Relaxed structures from a DFT study of these cases, among others:
- an antiparallel bilayer of CdI2-type ZnCl2 on HfS2 in AbC AcB stacking; sites lettered from the bottom, anions in capitals, strained to a common lattice
- an antiparallel bilayer of CdI2-type ZnCl2 on HfS2 in AbC BaC stacking; sites lettered from the bottom, anions in capitals, strained to a common lattice
- an antiparallel bilayer of CdI2-type ZnCl2 on HfS2 midway between AbC AcB and AbC BaC stacking; sites lettered from the bottom, anions in capitals, strained to a common lattice
- an antiparallel bilayer of CdI2-type ZnCl2 on HfS2 in AbC CbA stacking; sites lettered from the bottom, anions in capitals, strained to a common lattice
- an antiparallel bilayer of CdI2-type ZnCl2 on HfS2 sliding from AbC AcB to AbC BaC stacking; sites lettered from the bottom, anions in capitals, strained to a common lattice
- an antiparallel bilayer of CdI2-type ZnCl2 on HfS2 with its upper layer shifted 1/6 of the cell's long diagonal from AbC CbA stacking; sites lettered from the bottom, anions in capitals, strained to a common lattice
- an antiparallel bilayer of CdI2-type ZnCl2 on HfS2 with its upper layer shifted 5/12 of the cell's long diagonal from AbC CbA stacking; sites lettered from the bottom, anions in capitals, strained to a common lattice
- an antiparallel bilayer of CdI2-type ZnCl2 on HfS2 with its upper layer shifted 7/12 of the cell's long diagonal from AbC CbA stacking; sites lettered from the bottom, anions in capitals, strained to a common lattice

They can include metastable forms, forms that only their symmetry keeps from distorting, and reference structures, such as a clean host or a free molecule. Many lattices were held, and may come from another functional.

A free-standing sheet (2 Cl and 1 Zn atoms), relaxed in r2SCAN+rVV10:
3
Lattice="3.0754 -1.7632 0 3.0754 1.7632 0 0 0 17" pbc="T T F"
Cl 6.15 0 7.135
Zn 2.05 0 8.5
Cl 4.101 0 9.865

A free-standing sheet (1 Hf and 2 S atoms), relaxed in r2SCAN+rVV10:
3
Lattice="3.1082 -1.7945 0 3.1082 1.7945 0 0 0 17" pbc="T T F"
S 0 0 7.045
Hf 2.072 0 8.5
S 4.144 0 9.955

A free-standing sheet (2 Cl and 1 Zn atoms), relaxed in r2SCAN+rVV10:
3
Lattice="3.1082 -1.7945 0 3.1082 1.7945 0 0 0 17" pbc="T T F"
Cl 0 0 7.155
Zn 2.072 0 8.5
Cl 4.144 0 9.845

A free-standing sheet (2 Cl, 1 Hf, 2 S and 1 Zn atoms), relaxed in r2SCAN+rVV10:
6
Lattice="3.1082 -1.7945 0 3.1082 1.7945 0 0 0 23" pbc="T T F"
S 0 0 6.882
Hf 2.072 0 8.337
S 4.144 0 9.791
Cl 4.144 0 13.428
Zn 2.072 0 14.773
Cl 0 0 16.118

A free-standing sheet (2 Cl, 1 Hf, 2 S and 1 Zn atoms), relaxed in r2SCAN+rVV10 with the layers' lateral shift held:
6
Lattice="3.1082 -1.7945 0 3.1082 1.7945 0 0 0 23" pbc="T T F"
S 0.001 0 6.997
Hf 2.074 0 8.452
S 4.141 0 9.907
Cl 5.192 0 13.313
Zn 3.104 0 14.658
Cl 1.028 0 16.003

A free-standing sheet (2 Cl, 1 Hf, 2 S and 1 Zn atoms), relaxed in r2SCAN+rVV10:
6
Lattice="3.1082 -1.7945 0 3.1082 1.7945 0 0 0 23" pbc="T T F"
S 0 0 7.166
Hf 2.072 0 8.621
S 4.144 0 10.075
Cl 0 0 13.145
Zn 4.144 0 14.488
Cl 2.072 0 15.834

A free-standing sheet (2 Cl, 1 Hf, 2 S and 1 Zn atoms), relaxed in r2SCAN+rVV10 with the layers' lateral shift held:
6
Lattice="3.1082 -1.7945 0 3.1082 1.7945 0 0 0 23" pbc="T T F"
S 6.216 0 7.134
Hf 2.072 0 8.589
S 4.145 0 10.043
Cl 0.515 0 13.177
Zn 4.663 0 14.521
Cl 2.593 0 15.866

A free-standing sheet (2 Cl, 1 Hf, 2 S and 1 Zn atoms), relaxed in r2SCAN+rVV10 with the layers' lateral shift held:
6
Lattice="3.1082 -1.7945 0 3.1082 1.7945 0 0 0 23" pbc="T T F"
S 0 0 7.103
Hf 2.072 0 8.558
S 4.144 0 10.013
Cl 1.037 0 13.207
Zn 5.18 0 14.551
Cl 3.108 0 15.897

A free-standing sheet (2 Cl, 1 Hf, 2 S and 1 Zn atoms), relaxed in r2SCAN+rVV10 with the layers' lateral shift held:
6
Lattice="3.1082 -1.7945 0 3.1082 1.7945 0 0 0 23" pbc="T T F"
S 0 0 7.112
Hf 2.073 0 8.567
S 4.143 0 10.022
Cl 1.559 0 13.199
Zn 5.697 0 14.543
Cl 3.623 0 15.888

A free-standing sheet (2 Cl, 1 Hf, 2 S and 1 Zn atoms), relaxed in r2SCAN+rVV10:
6
Lattice="3.1082 -1.7945 0 3.1082 1.7945 0 0 0 23" pbc="T T F"
S 0 0 7.136
Hf 2.072 0 8.59
S 4.144 0 10.045
Cl 2.072 0 13.175
Zn 0 0 14.519
Cl 4.144 0 15.864

A free-standing sheet (2 Cl, 1 Hf, 2 S and 1 Zn atoms), relaxed in r2SCAN+rVV10 with the layers' lateral shift held:
6
Lattice="3.1082 -1.7945 0 3.1082 1.7945 0 0 0 23" pbc="T T F"
S 6.215 0 6.994
Hf 2.07 0 8.449
S 4.147 0 9.903
Cl 3.095 0 13.316
Zn 1.04 0 14.661
Cl 5.189 0 16.006

A free-standing sheet (2 Cl and 1 Zn atoms), relaxed in rev-vdW-DF2:
3
Lattice="3.1103 -1.7957 0 3.1103 1.7957 0 0 0 17" pbc="T T F"
Cl 0 0 7.137
Zn 2.074 0 8.5
Cl 4.147 0 9.863

A free-standing sheet (2 Cl, 1 Hf, 2 S and 1 Zn atoms), relaxed in rev-vdW-DF2:
6
Lattice="3.1103 -1.7957 0 3.1103 1.7957 0 0 0 23" pbc="T T F"
S 0 0 6.89
Hf 2.074 0 8.356
S 4.147 0 9.82
Cl 4.147 0 13.385
Zn 2.074 0 14.747
Cl 0 0 16.11

A free-standing sheet (2 Cl, 1 Hf, 2 S and 1 Zn atoms), relaxed in rev-vdW-DF2 with the layers' lateral shift held:
6
Lattice="3.1103 -1.7957 0 3.1103 1.7957 0 0 0 23" pbc="T T F"
S 0.001 0 6.996
Hf 2.076 0 8.461
S 4.144 0 9.927
Cl 5.197 0 13.278
Zn 3.106 0 14.642
Cl 1.027 0 16.004

A free-standing sheet (2 Cl, 1 Hf, 2 S and 1 Zn atoms), relaxed in rev-vdW-DF2:
6
Lattice="3.1103 -1.7957 0 3.1103 1.7957 0 0 0 23" pbc="T T F"
S 0 0 7.158
Hf 2.074 0 8.624
S 4.147 0 10.089
Cl 0 0 13.117
Zn 4.147 0 14.478
Cl 2.074 0 15.841

A free-standing sheet (2 Cl, 1 Hf, 2 S and 1 Zn atoms), relaxed in rev-vdW-DF2 with the layers' lateral shift held:
6
Lattice="3.1103 -1.7957 0 3.1103 1.7957 0 0 0 23" pbc="T T F"
S 6.22 0 7.123
Hf 2.073 0 8.589
S 4.148 0 10.055
Cl 0.515 0 13.151
Zn 4.666 0 14.514
Cl 2.594 0 15.876

A free-standing sheet (2 Cl, 1 Hf, 2 S and 1 Zn atoms), relaxed in rev-vdW-DF2 with the layers' lateral shift held:
6
Lattice="3.1103 -1.7957 0 3.1103 1.7957 0 0 0 23" pbc="T T F"
S 0 0 7.102
Hf 2.074 0 8.567
S 4.147 0 10.033
Cl 1.038 0 13.174
Zn 5.184 0 14.535
Cl 3.11 0 15.898

A free-standing sheet (2 Cl, 1 Hf, 2 S and 1 Zn atoms), relaxed in rev-vdW-DF2 with the layers' lateral shift held:
6
Lattice="3.1103 -1.7957 0 3.1103 1.7957 0 0 0 23" pbc="T T F"
S 0 0 7.11
Hf 2.074 0 8.575
S 4.146 0 10.041
Cl 1.56 0 13.165
Zn 5.701 0 14.527
Cl 3.625 0 15.89

A free-standing sheet (2 Cl, 1 Hf, 2 S and 1 Zn atoms), relaxed in rev-vdW-DF2:
6
Lattice="3.1103 -1.7957 0 3.1103 1.7957 0 0 0 23" pbc="T T F"
S 0 0 7.126
Hf 2.074 0 8.591
S 4.147 0 10.057
Cl 2.074 0 13.149
Zn 0 0 14.511
Cl 4.147 0 15.874

A free-standing sheet (2 Cl, 1 Hf, 2 S and 1 Zn atoms), relaxed in rev-vdW-DF2 with the layers' lateral shift held:
6
Lattice="3.1103 -1.7957 0 3.1103 1.7957 0 0 0 23" pbc="T T F"
S 6.22 0 6.991
Hf 2.071 0 8.456
S 4.15 0 9.922
Cl 3.096 0 13.283
Zn 1.041 0 14.647
Cl 5.194 0 16.01

A free-standing sheet (2 Cl and 1 Zn atoms), relaxed in optB86b-vdW:
3
Lattice="3.1044 -1.7923 0 3.1044 1.7923 0 0 0 17" pbc="T T F"
Cl 0 0 7.137
Zn 2.07 0 8.5
Cl 4.139 0 9.863

A free-standing sheet (2 Cl, 1 Hf, 2 S and 1 Zn atoms), relaxed in optB86b-vdW:
6
Lattice="3.1044 -1.7923 0 3.1044 1.7923 0 0 0 23" pbc="T T F"
S 0 0 6.89
Hf 2.07 0 8.358
S 4.139 0 9.826
Cl 4.139 0 13.384
Zn 2.07 0 14.747
Cl 0 0 16.111

A free-standing sheet (2 Cl, 1 Hf, 2 S and 1 Zn atoms), relaxed in optB86b-vdW with the layers' lateral shift held:
6
Lattice="3.1044 -1.7923 0 3.1044 1.7923 0 0 0 23" pbc="T T F"
S 0.001 0 6.993
Hf 2.072 0 8.462
S 4.136 0 9.93
Cl 5.188 0 13.28
Zn 3.1 0 14.644
Cl 1.025 0 16.007

A free-standing sheet (2 Cl, 1 Hf, 2 S and 1 Zn atoms), relaxed in optB86b-vdW:
6
Lattice="3.1044 -1.7923 0 3.1044 1.7923 0 0 0 23" pbc="T T F"
S 0 0 7.149
Hf 2.07 0 8.618
S 4.139 0 10.087
Cl 0 0 13.125
Zn 4.139 0 14.487
Cl 2.07 0 15.85

A free-standing sheet (2 Cl, 1 Hf, 2 S and 1 Zn atoms), relaxed in optB86b-vdW with the layers' lateral shift held:
6
Lattice="3.1044 -1.7923 0 3.1044 1.7923 0 0 0 23" pbc="T T F"
S 6.208 0 7.12
Hf 2.069 0 8.588
S 4.14 0 10.057
Cl 0.514 0 13.154
Zn 4.657 0 14.517
Cl 2.589 0 15.88

A free-standing sheet (2 Cl, 1 Hf, 2 S and 1 Zn atoms), relaxed in optB86b-vdW with the layers' lateral shift held:
6
Lattice="3.1044 -1.7923 0 3.1044 1.7923 0 0 0 23" pbc="T T F"
S 0 0 7.096
Hf 2.07 0 8.564
S 4.139 0 10.032
Cl 1.036 0 13.179
Zn 5.174 0 14.541
Cl 3.104 0 15.905

A free-standing sheet (2 Cl, 1 Hf, 2 S and 1 Zn atoms), relaxed in optB86b-vdW with the layers' lateral shift held:
6
Lattice="3.1044 -1.7923 0 3.1044 1.7923 0 0 0 23" pbc="T T F"
S 0 0 7.107
Hf 2.071 0 8.575
S 4.138 0 10.044
Cl 1.558 0 13.168
Zn 5.69 0 14.53
Cl 3.618 0 15.893

A free-standing sheet (2 Cl, 1 Hf, 2 S and 1 Zn atoms), relaxed in optB86b-vdW:
6
Lattice="3.1044 -1.7923 0 3.1044 1.7923 0 0 0 23" pbc="T T F"
S 0 0 7.121
Hf 2.07 0 8.59
S 4.139 0 10.059
Cl 2.07 0 13.153
Zn 0 0 14.515
Cl 4.139 0 15.879

A free-standing sheet (2 Cl, 1 Hf, 2 S and 1 Zn atoms), relaxed in optB86b-vdW with the layers' lateral shift held:
6
Lattice="3.1044 -1.7923 0 3.1044 1.7923 0 0 0 23" pbc="T T F"
S 6.208 0 6.989
Hf 2.067 0 8.457
S 4.142 0 9.926
Cl 3.09 0 13.284
Zn 1.039 0 14.649
Cl 5.185 0 16.012

A free-standing sheet (2 Cl and 1 Zn atoms), relaxed in LDA:
3
Lattice="3.0525 -1.7623 0 3.0525 1.7623 0 0 0 17" pbc="T T F"
Cl 0 0 7.171
Zn 2.035 0 8.5
Cl 4.07 0 9.829

A free-standing sheet (2 Cl, 1 Hf, 2 S and 1 Zn atoms), relaxed in LDA:
6
Lattice="3.0525 -1.7623 0 3.0525 1.7623 0 0 0 23" pbc="T T F"
S 0 0 6.962
Hf 2.035 0 8.423
S 4.07 0 9.885
Cl 4.07 0 13.379
Zn 2.035 0 14.709
Cl 0 0 16.039

A free-standing sheet (2 Cl, 1 Hf, 2 S and 1 Zn atoms), relaxed in LDA with the layers' lateral shift held:
6
Lattice="3.0525 -1.7623 0 3.0525 1.7623 0 0 0 23" pbc="T T F"
S 0 0 7.077
Hf 2.037 0 8.539
S 4.068 0 10
Cl 5.096 0 13.263
Zn 3.05 0 14.594
Cl 1.012 0 15.923

A free-standing sheet (2 Cl, 1 Hf, 2 S and 1 Zn atoms), relaxed in LDA:
6
Lattice="3.0525 -1.7623 0 3.0525 1.7623 0 0 0 23" pbc="T T F"
S 0 0 7.254
Hf 2.035 0 8.716
S 4.07 0 10.179
Cl 0 0 13.086
Zn 4.07 0 14.416
Cl 2.035 0 15.745

A free-standing sheet (2 Cl, 1 Hf, 2 S and 1 Zn atoms), relaxed in LDA with the layers' lateral shift held:
6
Lattice="3.0525 -1.7623 0 3.0525 1.7623 0 0 0 23" pbc="T T F"
S -0.001 0 7.22
Hf 2.035 0 8.682
S 4.071 0 10.144
Cl 0.506 0 13.12
Zn 4.579 0 14.45
Cl 2.546 0 15.78

A free-standing sheet (2 Cl, 1 Hf, 2 S and 1 Zn atoms), relaxed in LDA with the layers' lateral shift held:
6
Lattice="3.0525 -1.7623 0 3.0525 1.7623 0 0 0 23" pbc="T T F"
S 0 0 7.185
Hf 2.035 0 8.646
S 4.07 0 10.109
Cl 1.018 0 13.155
Zn 5.087 0 14.486
Cl 3.052 0 15.815

A free-standing sheet (2 Cl, 1 Hf, 2 S and 1 Zn atoms), relaxed in LDA with the layers' lateral shift held:
6
Lattice="3.0525 -1.7623 0 3.0525 1.7623 0 0 0 23" pbc="T T F"
S 0 0 7.194
Hf 2.036 0 8.654
S 4.069 0 10.117
Cl 1.53 0 13.147
Zn 5.595 0 14.477
Cl 3.559 0 15.807

A free-standing sheet (2 Cl, 1 Hf, 2 S and 1 Zn atoms), relaxed in LDA:
6
Lattice="3.0525 -1.7623 0 3.0525 1.7623 0 0 0 23" pbc="T T F"
S 0 0 7.214
Hf 2.035 0 8.675
S 4.07 0 10.138
Cl 2.035 0 13.126
Zn 0 0 14.457
Cl 4.07 0 15.786

A free-standing sheet (2 Cl, 1 Hf, 2 S and 1 Zn atoms), relaxed in LDA with the layers' lateral shift held:
6
Lattice="3.0525 -1.7623 0 3.0525 1.7623 0 0 0 23" pbc="T T F"
S 0 0 7.071
Hf 2.034 0 8.532
S 4.071 0 9.993
Cl 3.044 0 13.27
Zn 1.02 0 14.6
Cl 5.093 0 15.93

A free-standing sheet (2 Cl, 1 Hf, 2 S and 1 Zn atoms), relaxed in r2SCAN+rVV10 with the layers' lateral shift held:
6
Lattice="3.1082 -1.7945 0 3.1082 1.7945 0 0 0 23" pbc="T T F"
S 3.108 1.793 7.06
Hf 2.072 -0.001 8.515
S 4.144 0.003 9.969
Cl 1.037 0.441 13.25
Zn 5.18 0.451 14.595
Cl 3.108 0.454 15.94
